Simulation summary

cadmoselite (CdSe), carriers: electrons, per-atom: 0.1 by GGA-PBEsol → T$_c$ at 0.1 e/atom electron doping 0.8 K, T$_c$ (anisotropic, 0.1 e⁻/atom doping) 0.9 K, electron-phonon coupling constant λ at a doping of 0.1 electrons per atom 0.52, logarithmically averaged phonon energy ħω_log with 0.1 added electrons per atom 6.4 meV